Compound  Space group  Method  Remark  Result
Ba2VNbO6  P4/mmm  MS2  -  mean density of states in a window of roughly ±0.2 eV centred on EF 0.232 states/eV per atom; spin polarisation near the Fermi level 83.22 %
NbN  Fm-3m  PET-MAD-S 1.6 (machine-learned potential)  without LO-TO splitting  top zone-centre optical mode 374 cm^-1
Hf4Al3C6  P63/mmc  MACE-MPA-0 (machine-learned potential)  -  C44 151.2 GPa; ν_VRH 0.234; aggregate compressional wave velocity VP 6.926 km/s; polycrystalline transverse sound velocity 4.082 km/s; θD from the mean sound velocity 586.9 K
GeSc2Se2Te2  R3m  rVV10  -  mean density of states in a window of roughly ±0.2 eV centred on EF 0.230 states/eV per atom